Compound  Space group  System  Functional  Remark  Migration energy Em within the (100) plane excluding ZPE [eV]  Em in the (100) plane (incl. ZPE) [eV]
Ni2Si  Pnma  H migration by the interstitial mechanism  r2SCAN meta-GGA  not checked against measurements; reaching this path from the most stable site may cost more  0.48  0.50